DFT results

* tetragonal Sn$_{3}$PdBa in No. 107: DFT-r2SCAN average self-force constant of Ba 56 N/m, average self-force constant of Pd 102 N/m, average self-force constant of Sn 88 N/m
* body-centered cubic tantalum: DFT-r2SCAN average self-force constant of Ta 149 N/m
* Nb3S4 in P63/m: DFT-r2SCAN average self-force constant of Nb 222 N/m, average self-force constant of S 177 N/m
* orthorhombic ordered Sn$_{0.25}$Ge$_{0.75}$O$_{2}$ in No. 71: DFT-r2SCAN average self-force constant of Sn 516 N/m, average self-force constant of Ge 397 N/m, average self-force constant of O 284 N/m
* K2PtF6 in P-3m1: DFT-r2SCAN average self-force constant of K 33 N/m, average self-force constant of Pt 867 N/m, average self-force constant of F 146 N/m
* RhAs2 in P21/c: DFT-r2SCAN average self-force constant of Rh 263 N/m, average self-force constant of As 198 N/m
* tetragonal CsAs$_{4}$F$_{13}$ in No. 82: DFT-r2SCAN average self-force constant of Cs 32 N/m, average self-force constant of As 422 N/m, average self-force constant of F 139 N/m
* Cr4GeS8 in F-43m: DFT-r2SCAN average self-force constant of Cr 194 N/m, average self-force constant of Ge 200 N/m, average self-force constant of S 150 N/m